Simulation summary

Within r2SCAN, ZnPtPd2 in P4/mmm (remark: doubtful) is found to have a mean Fermi velocity ⟨vF⟩ of 3.692 10⁵ m/s.
Within vdW-DF-cx, ScInTe2 in P63/mmc is found to have a mean atomic volume of 29.4 A^3/atom.
Within r2SCAN+SOC, Ge3C in Imm2 is found to have a formation enthalpy of 0.67 eV atom⁻¹.
Within r2SCAN, ordered Ba0.25Ca0.75Se in P4/mmm (pressure: 2 GPa) is found to have a mean atomic volume of 28.1 A^3/atom.
Within HSE06, Ga3Al2N2P3 in R3m is found to have a formation enthalpy of -0.37 eV atom⁻¹.
Within r2SCAN+SOC, Pd5Ge in C2/m is found to have a mean atomic volume of 14.9 A^3/atom.
Within r2SCAN+D3(BJ), SBr in Aea2 (pressure: 6 GPa) is found to have a lowest optical phonon frequency at Γ (imaginary shown as negative) of 53.97 cm^-1.
Within HSE06, ordered ZnGe0.5Si0.5P2 in I-42m is found to have a theoretical Eg (direct) of 1.345 eV and a hole eff. mass (directional harmonic avg.) of 0.265 m_0.
paramontroseite VO2 (+2% (001) biaxial strain, out-of-plane dimension fixed) was studied in PBEsol, where its DOS within ~0.4 eV of EF equals 0.559 states/eV per atom, its spin polarisation near the Fermi level equals 90.70 %, its largest on-site spin moment equals 0.861 μB, its strain energy per atom equals 7.249 meV atom⁻¹ and its mean biaxial stress (tension positive) equals 5.285 GPa.
Within optB88-vdW, LaLuNb2S8 in I-4 is found to have a mean atomic volume of 23.6 A^3/atom.
Within PBEsol, Au3Ag2In in P-6m2 is found to have a DOS within ~0.2 eV of EF of 0.272 states/eV per atom, a direction-averaged ωp of 7.313 eV, an intraband plasma frequency ωp (E ∥ ab) of 7.460 eV, an unscreened plasma frequency along c of 7.010 eV, a (ρλ)_avg over directions of 10.62 10⁻¹⁶ Ω m² and a bulk resistivity × MFP, basal plane of 9.766 10⁻¹⁶ Ω m².
SrNiBr6 in R-3m was studied in r2SCAN, where its ρ equals 4.261 g cm⁻³, its mean nearest-neighbour distance equals 2.495 Å, its unit-cell parameter a equals 10.58 Å, its lattice parameter c equals 7.547 Å and its average Br-site bond length (first coordination sphere) equals 2.408 Å.
Within PBEsol, Ta3NbW2Ru2 in Pmm2 is found to have an elastic Debye temperature θD of 347.6 K.
Within HSE12s, FeSi in Pm-3m (+2% biaxial strain in the (110) plane, other dimensions held) (remark: doubtful: the average over energy may be far from the value at the Fermi level itself, and can even change the other way) is found to have a DOS within ~0.2 eV of EF of 0.056 states/eV per atom.
WAl in P4/nmm was studied in MS1, where its ρλ figure of merit for c-axis transport equals 26.06 10⁻¹⁶ Ω m².
Within WC, Lu2NiZn in Amm2 is found to have a DOS within ~0.2 eV of EF of 0.772 states/eV per atom and a mean Fermi velocity ⟨vF⟩ of 3.258 10⁵ m/s.